Simulation summary

[PBE] CuWO4 [P-1, No. 2], biaxial ε_∥ = +3%, (010) plane: d_max from Cu to its first coordination shell = 2.066 Å, out-of-plane strain ε_⊥ for the (010) orientation = -1.751 %
[PBEsol] AgCuAs2S2 [Pmc2_1, No. 26], ε_[100] = +1.6%, uniaxial: d_max from Cu to its first coordination shell = 2.412 Å, mean ε_trans = -0.555 %
[rev-vdW-DF2] Cu2WS2Se2 [P2, No. 3], ε_[010] = +3%, uniaxial: d_max from Cu to its first coordination shell = 2.840 Å
[PBE] LiCuMn2O4 [P-1, No. 2], biaxial ε_∥ = -3.6%, (001) plane (remark: doubtful: the cells may differ in a second way, such as a distortion that only some of them made, so their differences needn't come from the stated change): d_max from Cu to its first coordination shell = 1.834 Å, out-of-plane strain ε_⊥ for the (001) orientation = 0.232 %
[PBEsol] Ag2CuSn [Pmm2]: d_max from Cu to its first coordination shell = 2.953 Å
[PBEsol] CuAuBrI [Pmm2, No. 25], under 1.5 GPa: d_max from Cu to its first coordination shell = 2.533 Å, change in cell volume = -2.917 %
[LDA] eta2-AlCu [C2/m, No. 12], ε_[001] = +1.2%, uniaxial: d_max from Cu to its first coordination shell = 2.753 Å, mean ε_trans = -0.292 %
[PBEsol] CuMn2BiSe4 [Cm, No. 8], ε_[010] = +1%, uniaxial: d_max from Cu to its first coordination shell = 2.431 Å, mean ε_trans = -0.348 %
[PBE] PtAgCuAl [Pmmm], +1.2% uniaxial strain along [001]: d_max from Cu to its first coordination shell = 2.873 Å, mean ε_trans = -0.367 %
[PBEsol] In2CuSn [C2/m, No. 12], under 1 GPa: d_max from Cu to its first coordination shell = 2.695 Å, change in cell volume = -1.596 %
[PBE] Cu6SbAsS8 [Pm, No. 6], biaxial ε_∥ = -2.4%, (100) plane: d_max from Cu to its first coordination shell = 2.303 Å, out-of-plane strain ε_⊥ for the (100) orientation = 1.537 %
[r2SCAN] Zr4AgCu [C2/m], +0.75% biaxial strain in the (010) plane: d_max from Cu to its first coordination shell = 3.288 Å, out-of-plane strain ε_⊥ for the (010) orientation = -0.681 %
[PBEsol] AgCuIn [Cm, No. 8], biaxial ε_∥ = +3%, (001) plane: d_max from Cu to its first coordination shell = 3.451 Å, out-of-plane strain ε_⊥ for the (001) orientation = -4.877 %
[r2SCAN] Au2Cu2In3Sn [Pmm2, No. 25], biaxial ε_∥ = -1%, (010) plane: d_max from Cu to its first coordination shell = 3.021 Å, out-of-plane strain ε_⊥ for the (010) orientation = 1.541 %
[LDA] ε-Cu3Sn [Pmmn, No. 59], biaxial ε_∥ = -1.5%, (001) plane: d_max from Cu to its first coordination shell = 3.017 Å, out-of-plane strain ε_⊥ for the (001) orientation = 2.209 %
[r2SCAN] In3Cu5O4 [Cm], at 7.5 GPa: d_max from Cu to its first coordination shell = 1.870 Å, change in cell volume = -8.201 %
[r2SCAN] AuCuSn2 [Pnnm, No. 58], ε_[010] = -1%, uniaxial: d_max from Cu to its first coordination shell = 2.874 Å
[rVV10] CuH4CoO4 [P-1, No. 2], ε_[100] = +1.6%, uniaxial: d_max from Cu to its first coordination shell = 2.025 Å, mean ε_trans = -0.537 %
[PBEsol] Ni2CuAl3 [Pm], +0.75% biaxial strain in the (100) plane: d_max from Cu to its first coordination shell = 2.810 Å, out-of-plane strain ε_⊥ for the (100) orientation = -0.986 %
[PBEsol] BaCuF4 [Cmc21], +2% uniaxial strain along [100]: d_max from Cu to its first coordination shell = 2.231 Å